Simulation summary

| crystal | symmetry | case | method | result |
|---|---|---|---|---|
| Hf<sub>2</sub>ZrS<sub>6</sub> | - | 2D sheet, in-plane ε<sub>xx</sub> = ε<sub>yy</sub> = -2% | PET-OMat-S (machine-learned potential) | strain-induced change in total energy 9.492 meV/atom; average in-plane stress σ<sub>2D</sub> (+ tensile, − compressive) -2.042 N/m |
| Y<sub>2</sub>Ga<sub>5</sub>N<sub>7</sub> | R-3m, No. 166 | - | DFT-PBEsol | volume per atom 10.8 Å3/atom |
| β-molybdenum disilicide | P6<sub>2</sub>22, No. 180 | (0001) plane strained biaxially by +3.6% | PET-OMAD-S (machine-learned potential) | strain-induced change in total energy 34.71 meV/atom; average in-plane stress (tensile positive) 10.79 GPa |
| GeSi<sub>2</sub>N<sub>4</sub> | R3m, No. 160 | - | HSE03 | theoretical band gap 3.57 eV |